{"compound": "bare Cu(111)", "system": "reaction [C4H7O2]* + Ru(tmm)(CO)3 → [C4H7O2]Ru(tmm)(CO)2* + CO (Ru(tmm)(CO)3 = tricarbonyl(trimethylenemethane)ruthenium) at a full inhibitor layer of butanoic acid (bound by nPrCOOH → C4H7O2* + ½ H2; 6.1 per nm²), less one molecule per cell,, 1.48 nm² cell, gas at 10 Pa", "method": "transition-state theory on r²SCAN+rVV10", "remark": "not checked against measurements; an unconfirmed saddle; with estimated vibrations", "Arrhenius activation energy of the reaction from the adsorbed state (250 °C) [eV]": 2.35, "log10 of the prefactor of the reaction from the adsorbed state in s⁻¹ (250 °C)": 12.6, "log10 of the rate constant of the reaction from the adsorbed state in s⁻¹ (250 °C)": -10.1, "log10 of the reverse rate constant in s⁻¹ (250 °C)": 6.6, "log10 of the reaction probability per collision (250 °C)": -24.0}
{"compound": "2×1 reconstruction of Si(100) with one OH and one H coadsorbed on each dimer and OH at the same end of every dimer in a row", "system": "tetrakis(dimethylamido)hafnium adsorbed on a full inhibitor layer of (dimethylamino)trimethylsilane (bound by SiMe3(NMe2) + H* → SiC3H9* + C2H7N; 3.4 per nm²), cell footprint 1.18 nm²", "method": "rev-vdW-DF2//r²SCAN+rVV10", "remark": "not checked against measurements", "molecular adsorption energy (negative if bound) [eV]": -0.52}
{"compound": "dried amorphous SiO2, with strained, exposed Si and 1.4 free OH per nm²", "system": "reaction O-H* + HfCl4 → O-HfCl3* + HCl at a full inhibitor layer of (dimethylamino)trimethylsilane (bound by SiMe3(NMe2) → SiC3H9* + C2H6N*; 0.7 per nm²), 1.45 nm² cell, gas at 10 Pa", "method": "transition-state theory on ωB97M-V//r²SCAN+rVV10", "remark": "not checked against measurements; one patch of a glass that a learned potential made; the slab has a lower form; with estimated vibrations", "Arrhenius activation energy of the reaction from the adsorbed state (250 °C) [eV]": 0.69, "log10 of the rate constant of the reaction from the adsorbed state in s⁻¹ (250 °C)": 7.1, "log10 of the reverse rate constant in s⁻¹ (250 °C)": 9.0, "log10 of the reaction probability per collision (250 °C)": -1.4}
{"compound": "(0001)-oriented hexagonal La₂O₃ with a hydroxyl-terminated surface carrying 10.0 OH sites per nm²", "system": "reaction Ru(tmm)(CO)3 → RuC7H6O3* (in which the surface's O-H bond parts; Ru(tmm)(CO)3 = tricarbonyl(trimethylenemethane)ruthenium), at a gas pressure of 10 Pa, in a 1.20 nm² simulation cell", "method": "transition-state theory on rev-vdW-DF2//r²SCAN+rVV10", "remark": "this method missed its lab check on sticking probabilities; the slab has a lower form; the surface has many forms, and lower ones may exist", "log10 of the reverse rate constant in s⁻¹ (250 °C)": 3.9}
{"compound": "clean TiN (100) facet", "system": "tricarbonyl(trimethylenemethane)ruthenium adsorbed on a full inhibitor layer of trimethoxy(phenyl)silane (bound by SiPh(OMe)3 → SiC8H11O2* + CH3O*; 1.1 per nm²), at a gas pressure of 10 Pa, in a 1.78 nm² simulation cell", "method": "transition-state theory on optB88-vdW//r²SCAN+rVV10", "remark": "not checked against measurements; the adsorbed precursor has a lower state, perhaps behind a barrier; with estimated vibrations", "log10 of the equilibrium fractional coverage by the intact molecule, ignoring reactions (250 °C)": -6.3}
{"compound": "a-Al₂O₃ with an OH site density of 7.2 sites/nm²", "system": "reaction O-H* + Ru(EtCp)(dmpd) → O-Ru(dmpd)* + EtCpH (Ru(EtCp)(dmpd) = (2,4-dimethylpentadienyl)(ethylcyclopentadienyl)ruthenium), at a gas pressure of 10 Pa, in a 1.11 nm² simulation cell", "method": "transition-state theory on r²SCAN+rVV10", "remark": "this method missed its lab check on sticking probabilities; crowded by its periodic images; one patch of a glass that a learned potential made; the slab has a lower form", "log10 of the net rate per site in s⁻¹, ignoring competing reactions (150 °C)": -13.8, "log10 of the net rate per site in s⁻¹, ignoring competing reactions (250 °C)": -10.3, "log10 of the net rate per site in s⁻¹, ignoring competing reactions (350 °C)": -8.0, "log10 of the net rate per site in s⁻¹, ignoring competing reactions (450 °C)": -6.4}
{"compound": "bare molybdenum(110)", "system": "triisobutylaluminium adsorbed on a full inhibitor layer of aniline (bound by aniline → C6H6N* + ½ H2; 2.6 per nm²), cell footprint 1.54 nm²", "method": "transition-state theory on r²SCAN+rVV10", "remark": "not checked against measurements; with estimated vibrations", "Arrhenius activation energy of molecular desorption (250 °C) [eV]": 1.03, "log10 of the prefactor of molecular desorption in s⁻¹ (250 °C)": 19.4, "log10 of the rate constant of molecular desorption in s⁻¹ (150 °C)": 7.1, "log10 of the rate constant of molecular desorption in s⁻¹ (250 °C)": 9.5, "log10 of the rate constant of molecular desorption in s⁻¹ (350 °C)": 11.1}
{"compound": "a-HfO₂ with an OH site density of 6.7 sites/nm²", "system": "reaction O-H* + HfCl4 → O-HfCl3* + HCl at a full inhibitor layer of 1,2,4-triazole (bound by triazole + OH* → C2H2N3* + H2O; 4.2 per nm²), cell footprint 1.19 nm²", "method": "rev-vdW-DF2//r²SCAN+rVV10", "remark": "not checked against measurements; one patch of a glass that a learned potential made", "reaction energy (from the separated reactants to the separated products) [eV]": 1.10}
{"compound": "bare W(110)", "system": "HfCl4 adsorbed on a full inhibitor layer of (3-aminopropyl)triethoxysilane (bound by APTES → SiC7H18NO2* + C2H5O*; 1.3 per nm²), less one molecule per cell,, 1.48 nm² cell, gas at 10 Pa", "method": "transition-state theory on r²SCAN+rVV10", "remark": "not checked against measurements; with estimated vibrations", "log10 of the equilibrium fractional coverage by the intact molecule, ignoring reactions (250 °C)": 0.0}
{"compound": "hydroxylated (0001) surface of wurtzite ZnO with 5.6 bridging OH groups per nm²", "system": "tetrakis(dimethylamido)hafnium adsorbed on a full inhibitor layer of butanethiol (bound by BuSH + OH* → C4H9S* + H2O; 5.5 per nm²), at a gas pressure of 10 Pa, in a 1.44 nm² simulation cell", "method": "transition-state theory on optB88-vdW//r²SCAN+rVV10", "remark": "not checked against measurements; the polar slab has an unscreened field; with estimated vibrations", "log10 of the equilibrium fractional coverage by the intact molecule, ignoring reactions (250 °C)": -8.8}
{"compound": "a-Ta₂O₅ with an OH site density of 4.7 sites/nm²", "system": "bis(cyclopentadienyl)dihydridomolybdenum adsorbed, cell footprint 1.27 nm²", "method": "transition-state theory on r²SCAN+rVV10", "remark": "not checked against measurements; one patch of a glass that a learned potential made; the slab has a lower form", "Arrhenius activation energy of molecular desorption (250 °C) [eV]": 1.22, "log10 of the prefactor of molecular desorption in s⁻¹ (250 °C)": 17.7, "log10 of the rate constant of molecular desorption in s⁻¹ (150 °C)": 3.2, "log10 of the rate constant of molecular desorption in s⁻¹ (250 °C)": 6.0, "log10 of the rate constant of molecular desorption in s⁻¹ (350 °C)": 7.9, "log10 of the rate constant of molecular desorption in s⁻¹ (450 °C)": 9.2}
{"compound": "amorphous MoO₃ with 4.1 × 10¹⁴ OH/cm² (model of Mo native oxide)", "system": "H2 adsorbed on a full inhibitor layer of butylphosphonic acid (bound by BuPO3H2 + OH* → PC4H10O3* + H2O; 3.4 per nm²), cell footprint 1.46 nm²", "method": "ωB97M-V//r²SCAN+rVV10", "remark": "r2SCAN+rVV10 missed its lab check on layers' densities and losses; one patch of a glass that a learned potential made; the reference surface relaxed to a lower form", "molecular adsorption energy (negative if bound) [eV]": -0.09}
{"compound": "bare platinum(111)", "system": "reaction [C4H9S]* + MoCl5 → Cl* + [C4H9S]MoCl4 at a full inhibitor layer of butanethiol (bound by BuSH → C4H9S* + ½ H2; 5.4 per nm²), cell footprint 1.67 nm²", "method": "optB88-vdW//r²SCAN+rVV10", "remark": "not checked against measurements; a lower path may exist; the top may be a constrained point on the way into the layer", "transition-state energy (relative to the separated reactants) [eV]": 1.06}
{"compound": "clean NiAl (110) facet", "system": "inhibitor layer of butanethiol (bound by BuSH → C4H9S* + ½ H2), cell footprint 0.92 nm²", "method": "r²SCAN+rVV10", "remark": "this method missed its lab check on layers' densities and losses", "reaction energy per added molecule (from 0 to 1.1 per nm²) [eV]": -1.53}
{"compound": "bare ruthenium(0001)", "system": "reaction [C4H9S]* + TiI4 → I* + [C4H9S]TiI3 at a full inhibitor layer of butanethiol (bound by BuSH → C4H9S* + ½ H2; 5.7 per nm²), at a gas pressure of 10 Pa, in a 1.57 nm² simulation cell", "method": "transition-state theory on rev-vdW-DF2//r²SCAN+rVV10", "remark": "not checked against measurements; a higher saddle may lie on the way; an inhibitor lifts off the surface, over an unknown barrier; from a constrained structure, not a true saddle; includes a rearrangement of the surface; the top may be a constrained point on the way into the layer; with estimated vibrations", "log10 of the net rate per site in s⁻¹, ignoring competing reactions (250 °C)": -22.2, "log10 of the net rate per site in s⁻¹, ignoring competing reactions (400 °C)": -17.5, "log10 of the net rate per site in s⁻¹, ignoring competing reactions (550 °C)": -14.6}
{"compound": "bare Ge(100), with buckled dimers (p(2×2))", "system": "reaction Ge2H6 → GeH2(GeH3)* + H*, 1.28 nm² cell, gas at 10 Pa", "method": "transition-state theory on r²SCAN+rVV10", "remark": "this method missed its lab check on sticking probabilities; a lower path may exist", "Arrhenius activation energy of the reaction from the adsorbed state (250 °C) [eV]": 0.37, "log10 of the prefactor of the reaction from the adsorbed state in s⁻¹ (250 °C)": 11.8, "log10 of the rate constant of the reaction from the adsorbed state in s⁻¹ (250 °C)": 8.2, "log10 of the reverse rate constant in s⁻¹ (250 °C)": -2.1, "log10 of the forward rate per site in s⁻¹, ignoring the reverse reaction (250 °C)": 1.6}
{"compound": "Si₀.₅Ge₀.₅(100)-(2×1):H with one H bonded to each dimer atom versus amorphous SiO₂ with 4.1 OH per square nanometre", "system": "initial uptake of bis(cyclopentadienyl)ruthenium with no inhibitor, 10 Pa precursor partial pressure", "method": "transition-state theory on rev-vdW-DF2//r²SCAN+rVV10 (no better than guessing on published processes)", "remark": "this method missed its lab check on sticking probabilities; first steps on ideal surfaces, not a film's selectivity; one patch of a glass that a learned potential made; the slab has a lower form; this approach missed its lab check on selectivity", "log10 of the uptake rate on H-terminated SiGe over that on SiO2 (150 °C)": 0.2, "log10 of the uptake rate on H-terminated SiGe over that on SiO2 (250 °C)": -0.6, "log10 of the uptake rate on H-terminated SiGe over that on SiO2 (350 °C)": -1.1}
{"compound": "bare cobalt(0001)", "system": "reaction CCTBA → C12H9Co2O6* + H* (by C-H scission; CCTBA = dicobalt hexacarbonyl tert-butylacetylene), cell footprint 1.47 nm²", "method": "optB88-vdW//r²SCAN+rVV10", "remark": "r2SCAN+rVV10 missed its lab check on barriers", "activation barrier (from the adsorbed state) [eV]": 0.24, "transition-state energy (relative to the separated reactants) [eV]": -3.77}
{"compound": "hydroxylated monoclinic ZrO2(-111), with 4.5 bridging OH per nm², carrying the product of Ru(C6H6)(chd) → Ru(C6H6)* + chd", "system": "reaction Ru(C6H6)* + H2 → RuH(C6H6·H)*, 1.33 nm² cell, gas at 10 Pa", "method": "transition-state theory on r²SCAN+rVV10", "remark": "not checked against measurements; a lower path may exist; the path runs on past a lower product; with estimated vibrations", "log10 of the reverse rate constant in s⁻¹ (250 °C)": 10.0}
{"compound": "clean C54-TiSi₂(001)", "system": "reaction C3H9Si* → CH3* + C2H6Si* at a full inhibitor layer of (dimethylamino)trimethylsilane (bound by SiMe3(NMe2) → SiC3H9* + C2H6N*; 1.3 per nm²), cell footprint 1.57 nm²", "method": "rev-vdW-DF2//r²SCAN+rVV10", "remark": "r2SCAN+rVV10 missed its lab check on layers' densities and losses; the slab has a lower form", "activation barrier [eV]": 0.99}
{"compound": "amorphous WO3 with 4.1 OH per nm² (a model of tungsten's native oxide), carrying the product of MoO2(acac)2 → MoO2(acac)* + acac*", "system": "H2 adsorbed, cell footprint 1.46 nm²", "method": "transition-state theory on r²SCAN+rVV10", "remark": "not checked against measurements; one patch of a glass that a learned potential made; the precursor's own reaction is doubtful", "log10 of the prefactor of molecular desorption in s⁻¹ (250 °C)": 12.7, "log10 of the rate constant of molecular desorption in s⁻¹ (150 °C)": 12.9, "log10 of the rate constant of molecular desorption in s⁻¹ (250 °C)": 12.8, "log10 of the rate constant of molecular desorption in s⁻¹ (350 °C)": 12.8, "log10 of the rate constant of molecular desorption in s⁻¹ (450 °C)": 12.8}
{"compound": "(2×1)-reconstructed Si₀.₅Ge₀.₅(100) with each dimer atom capped by one Cl", "system": "reaction Cl* + Si3H8 → SiH3* + SiH2(SiH3)Cl, cell footprint 1.22 nm²", "method": "rev-vdW-DF2//r²SCAN+rVV10", "remark": "r2SCAN+rVV10 missed its lab check on barriers; a lower path may exist; one random arrangement of the alloy", "activation barrier (from the adsorbed state) [eV]": 1.72, "transition-state energy (relative to the separated reactants) [eV]": 1.41}